Compound & Case & Theory & Remark & Result \\
\hline
CH$_{2}$C(CH)OH* dissociation to CH$_{2}$C(CH)O* + H* at the (10$\bar{1}$5) surface of ruthenium & - & r2SCAN+rVV10//rev-vdW-DF2 & the same calculation in rev-vdW-DF2 missed its lab check & activation barrier relative to the adsorbed reactant 0.44 eV \\
reaction Al(CH3)3* → Al(CH3)2* + CH3* on Al-terminated θ-CuAl2(001) precovered with 2.2 hfac per nm² & 1.83 nm² cell, hfac: hexafluoroacetylacetonate & RPBE//rev-vdW-DF2 & the layer rearranges into a lower form than its reference; the surface itself rearranges; counts from the reactant's rearranged layer; the search may have missed a lower arrangement of the layer; the reactant is unbound in this method, so this means little & activation barrier relative to the adsorbed reactant 1.29 eV \\
the reaction HF* → F* + H* on Si-terminated hexagonal MoSi2(10-11) & - & rev-vdW-DF2 & this method missed its lab check & activation barrier relative to the adsorbed reactant 0.37 eV; E$_{a}$,app (from the gas-phase reactant) 0.13 eV \\
Mo–Cl bond scission of MoCl* to Mo* + Cl* over the Si termination of Mo$_{5}$Si$_{3}$(110) & - & optB88-vdW//rev-vdW-DF2 & the same calculation in rev-vdW-DF2 missed its lab check & activation barrier relative to the adsorbed reactant 1.47 eV \\
CCC* → C2* + C* on Mo(111) & - & rev-vdW-DF2 & this method missed its lab check & activation barrier relative to the adsorbed reactant 0.71 eV \\
reaction AlH2(iPr-amd)* → AlH2* + iPr-amd* on Al/Ni-terminated NiAl(110) & iPr-amd: N,N'-diisopropylacetamidinate & optB88-vdW//rev-vdW-DF2 & the same calculation in rev-vdW-DF2 missed its lab check; a much lower path may exist; further bonds break past the saddle & activation barrier relative to the adsorbed reactant 2.85 eV; E$_{a}$,app (from the gas-phase reactant) 0.61 eV \\
CH$_{2}$CH(CH)O* dissociation to CH$_{2}$CH(C)O* + H* at the (211) surface of rhodium & - & r2SCAN+rVV10//rev-vdW-DF2 & the same calculation in rev-vdW-DF2 missed its lab check; the slab's lower magnetic state isn't used & activation barrier relative to the adsorbed reactant 0.52 eV \\
CCC* dissociation into C2* and C* on the Si-terminated IrSi(011) surface (lattice parameters b < a < c) & - & RPBE//rev-vdW-DF2 & - & activation barrier relative to the adsorbed reactant 1.65 eV \\